First-principles data

At the PBEsol level, N at the O position (N_O) in corundum-type gallium sesquioxide (charge -1) shows a distance from N to Ga (the 2 nearest Ga) of 1.89 Å, a stretching force constant between N and Ga (the 2 nearest Ga) of 11.5 eV/Å², a distance from N to Ga (the 3rd to 4th nearest Ga) of 1.97 Å and a stretching force constant between N and Ga (the 3rd to 4th nearest Ga) of 6.8 eV/Å².